DFT results

formula; space group; theory; unscreened plasma frequency [eV]; rms band velocity at the Fermi level [×10⁵ m/s]; product of electrical resistivity ρ and carrier mean free path λ [×10⁻¹⁶ Ω m²]; plasma frequency along the direction where it is lowest [eV]; maximum Drude plasma frequency [eV]; figure of merit ρλ along the optimal transport axis [×10⁻¹⁶ Ω m²]
Ag3Mg3Sc2; R3m; r2SCAN; 3.98; 4.15; 14.4; 3.89; 4.15; 13.2
Co2Zr3Si4; C2/m; r2SCAN; 1.76; 2.54; 43.1; 1.48; 1.91; 38.6
Al2Cu3Mg2; R-3m; r2SCAN; 7.41; 11.5; 10.4; 6.34; 7.89; 9.21
SrAu2SnGe; P4/nmm; r2SCAN; 5.29; 8.44; 15.2; 4.93; 5.46; 13.8
Y4GeS3; I4/mmm; r2SCAN; 4.57; 7.58; 18.3; 4.26; 4.72; 17.4
AgCu4Pd7; C2/m; r2SCAN; 4.18; 3.68; 13.1; 3.72; 4.49; 11.1
YNiRh2B; P4/mmm; r2SCAN; 1.97; 6.28; 83.0; 1.49; 2.18; 69.6
VTi2B6; P6/mmm; r2SCAN; 5.36; 5.73; 10.1; 5.34; 5.41; 9.87
MgPtAuZn; I-4m2; r2SCAN; 7.45; 9.01; 9.66; 6.79; 8.61; 8.20
Zn2AuMg8; Immm; r2SCAN; 5.98; 9.87; 14.3; 5.53; 6.23; 13.5
Ni5FeMg2B2; P4/mbm; r2SCAN; 4.11; 3.77; 12.5; 3.28; 5.41; 8.00
Cr5Te4Se4; C2/m; r2SCAN; 2.00; 3.12; 42.8; 1.83; 2.19; 37.9